Calculations on Fm-3m NiSi2(110) on R-3m B6P(01-12) with r2SCAN+rVV10 with HSE06 band edges (remark: this method failed a lab check: a barrier's change between two metals on one substrate) yield an electron barrier of 1.29 eV and a hole barrier of 1.91 eV.
With r2SCAN+rVV10, we obtain for Amm2 KNbO3(100) on Pbam PbZrO3(001), fit 2 a work of separation of 0.982 J/m², a shortest distance across of 2.15 Å and an interface dipole of -1.23 eV.
Calculations on the R-3m PtCoO2(0001)/R-3c Al2O3(11-23) interface, coincidence cell 2 with r2SCAN+rVV10 (remark: this method failed a lab check: work of separation) yield a work of separation of 2.91 J/m².
Calculations on the (103) surface of Th2Zr2Ir [I4/mmm] with r²SCAN yield a work function of 3.22 eV.
Calculations on Ta2N3Cl [Fmmm] with r²SCAN yield a net moment of 0.00 μB per atom.
Calculations on Im-3m Na(110)/P2/c Lu2WO6(001) with r2SCAN+rVV10 with HSE06 band edges (remark: this method failed a lab check: a barrier's change between two metals on one substrate) yield an electron barrier of 0.403 eV and a hole barrier of 4.34 eV.
Calculations on the Fm-3m VN(100)/P6/mmm YSi2(11-20) interface, coincidence cell 2 with r2SCAN+rVV10 yield a work of separation of 1.23 J/m², a shortest distance across of 1.82 Å and a contact potential of -0.0756 eV.
Calculations on the Fm-3m NaCl(110)/I4/mmm Dy2O2Te(103) interface with r2SCAN+rVV10 with HSE06 band edges (remark: 4f levels left out) yield a valence offset (film less substrate) of -4.43 eV and a conduction offset (film less substrate) of 0.583 eV.
With r2SCAN+rVV10, we obtain for Fm-3m Ac(111) on P21/m Zn3Mo2O9(001) a shortest distance across of 2.28 Å and an interface dipole of -1.40 eV.
With r2SCAN with HSE06 band edges, we obtain for the InP(110)/C49-TiSi2 interface (remark: this method failed a lab check: a barrier's change between two contacts on one III–V crystal; this method failed a lab check: a barrier's change between two nitrides or other such compounds on Si or Ge) an electron barrier of 0.425 eV and a hole barrier of 0.911 eV.
Calculations on rhombohedral Hg3AlTe3Br3 [R3] with HSE yield a theoretical band gap of 2.11 eV.
With r²SCAN, we obtain for cubic Ho2RuPt [Fm-3m] a density of 13.22 g/cm³, an energy above competing phases of 49 meV/atom and a states at Fermi level of 0.39 per eV per atom.
With r2SCAN+rVV10, we obtain for the Fm-3m KCl(100)/I-42d AgGaTe2(110) interface, coincidence cell 2 a work of separation of 0.183 J/m², a shortest distance across of 2.34 Å and an interface dipole of -0.962 eV.
Calculations on F-43m ZnS(110) on R-3 SbI3(01-12), fit 3 with r2SCAN+rVV10 with HSE06 band edges yield a valence offset (film less substrate) of -0.321 eV and a conduction offset (film less substrate) of 0.894 eV.
Calculations on the (212) surface of Er2RuIr [P4/mmm] with r²SCAN yield a work function of 3.39 eV.
Calculations on Ag deposited on a-Al2O3 with r²SCAN (remark: a learned potential made the glass) yield a work function of the parted electrode of 4.04 eV and a unrelaxed work of separation of 0.517 J/m².
With a dielectric-dependent hybrid+SOC, we obtain for the junction between PbZrxTi1−xO3 (x = 0.5) and KTaO3 on YLuO3(001) (remark: this method failed a lab check: barrier for electrons) an electron barrier from the first layer into the second of -0.441 eV.
Calculations on Fm-3m Co2FeAl(110) on F-43m ZnS(110) with r2SCAN+rVV10 (remark: this method failed a lab check: work of separation) yield a work of separation of 1.35 J/m².
Calculations on P63/mmc Zr(10-11) on R-3m B6P(10-11) with r2SCAN+rVV10 yield a shortest distance across of 2.32 Å and an interface dipole of -1.08 eV.
With r2SCAN+rVV10, we obtain for the F-43m GaAs(111)B/Pnma SnSe(100) interface a work of separation of 0.554 J/m², a shortest distance across of 2.34 Å and an interface dipole of 0.605 eV.
With r²SCAN, we obtain for orthorhombic PaCoNi2Be2 [Cmmm] a theoretical band gap of 0.00 eV.
With r²SCAN, we obtain for Zr18Mo8B3 [C2/m] a net moment of 0.00 μB per atom.
Calculations on the junction between ZnO and MgxZn1−xO (x = 0.0625) on ZnO(0001) with HSE06+SOC (remark: this method failed a lab check: barrier for holes) yield a hole barrier from the first layer into the second of 0.0384 eV.
With r2SCAN+rVV10, we obtain for the Pm-3m NiAl(110)/F-43m BeS(110) interface a shortest distance across of 2.30 Å and an interface dipole of 0.361 eV.